[PBEsol ΔSCF on r2SCAN+rVV10 geometries] hydroxylated monoclinic HfO₂ (001) facet with 7.6 μ-OH groups per nm², Hf atom (in C7H11HfN; bonded to N and 5 C, and to 3 O of the surface) of the adsorbed product of the step O-H* + O-Hf(C5H5)(NMe2)2* → (O)2Hf(C5H5)(NMe2)* + HNMe2 (earlier: HfCp(NMe2)3 binds at O-H and loses NMe2 as HNMe2), coverage 0.95 per nm² (remark: its lab check passed, but had no case like this; the product may have lower forms; less sure for a transition metal in a compound): binding energy offset of the hafnium 4f7/2 photoemission peak from the substrate's own peak = 0.04 eV